Computed values

[rev-vdW-DF2] the reaction IrF* → Ir* + F* on Ir(111) precovered with 23.3 B per nm², 1.03 nm² cell (remark: the surface itself rearranges; the search may have missed a lower arrangement of the layer): Ir-F distance in the transition state (breaking bond) = 2.12 Å, magnitude of the transition state's imaginary frequency (rigid slab) = 148 cm-1, net Bader charge on the adsorbate in the transition state = -0.84 e, zero-point correction to the forward barrier = -0.01 eV
[PBEsol at r2SCAN's lattice] alpha-Al2O3 [R-3c], C on O's site next to Ga on Al's site, charge +3, C1 symmetry, local vibrational mode: the 2nd highest of 2, an asymmetric O-C-O stretch (remark: its lab check passed, but had no case like this): harmonic wavenumber = 970 cm-1
[HSE06] 2H-AlN, O_N-O_N associate, charge +1, spin 1/2, about Cs symmetry, nucleus: N with 4 Al at 1.88 Å, 3.59 Å from the atom with the most spin (remark: this charge is never the stable one): net p spin on the atom (in its PAW sphere) = 0.038 electrons
[PBEsol ΔSCF on r2SCAN geometries] TiN(001)/m-ZrO2(010)/TiN(001) (+5.5 O/nm²), N atom (bonded to 4 Ti at 1.99 to 2.19 Å; 3.6 Å from the defect's centre; in the electrode's outer plane) at interstitial O (2.5 Å into the monoclinic ZrO2(010) from the electrode's outer plane) in a stack (remark: atoms' shifts narrowly missed their lab check; one small model of the interface; includes a wider rearrangement of the stack; atoms move off their sites): core-level N 1s binding-energy shift (relative to the same atom without the defect) = -0.49 eV, initial-state part of the N 1s shift (relative to the same atom without the defect) = -0.46 eV, final-state (screening) part of the N 1s shift (relative to the same atom without the defect) = -0.03 eV
[HSE06 on r2SCAN geometries] amorphous In-Zn oxide (In:Zn = 2:1), Zn atom (bonded to 4 O; 3.89 Å from the defect) at an O vacancy holding one H (charge -1; as H on metal; the missing O was bonded to 3 In; nearest metals In at 1.9 Å, In at 2.0 Å, In at 2.7 Å, Zn at 3.0 Å and Zn at 3.1 Å) (remark: such values missed their lab check; a learned potential made the glass; it may ionize in a larger cell; metals trap two of the electrons, and in HSE06 such forms are almost never as stable as charge +1): quadrupole coupling C_Q of ⁶⁷Zn = -31.1 MHz
[HSE06] rhombohedral perovskite LaAlO3, K_i migration, path: the lowest for long-range travel, charge +1 (remark: rough, as the host's stress is far from linear; a rival form or path lies close; not checked against measurements): migration volume (positive if pressure raises the barrier) = 5.0 Å³, slope of the migration barrier with tensile biaxial strain in the (001) plane = -103 meV/%, slope of the migration barrier with tensile strain under uniaxial stress along [100] (minimum over orientations) = -233 meV/%, slope of the migration barrier with tensile strain under uniaxial stress along [100] (maximum over orientations) = 90 meV/%
[BEEF-vdW on rev-vdW-DF2 geometries] bare tetragonal SrTiO3(001), TiO2-ended, ordered monolayer of the alcohol C4H10O (R-OH → RO* + H*, R = butyl, H* on a surface anion), 3.3 molecules per square nanometre, with 1 in the computational cell (remark: not checked against measurements): reaction energy per molecule (from the uncoated surface and the gas, negative if favourable) = -1.40 eV
[r²SCAN] amorphous indium-zinc oxide (1:5 In:Zn), O atom (bonded to 4 Zn; 3.70 Å from the defect) at an O vacancy (charge 0; the missing O was bonded to 1 In and 3 Zn; nearest metals Zn at 1.5 Å, Zn at 2.0 Å, Zn at 2.4 Å, In at 2.5 Å and Zn at 3.1 Å) (remark: such values missed their lab check; a learned potential made the glass): quadrupole coupling C_Q of ¹⁷O = -2.57 MHz, field-gradient asymmetry η = 0.48